Crystal & Symmetry & System & Method & Mean width of the phonons, as a share of their frequency, at 300 K by the Boltzmann equation in r2SCAN [%] & Share of the lattice thermal conductivity that is tunnelling between modes at 300 K by the Boltzmann equation in r2SCAN [%] \\
\hline
CrB-type HfAl & Cmcm & temperature: 300 & Boltzmann equation in r²SCAN & 0.80 & 0.00 \\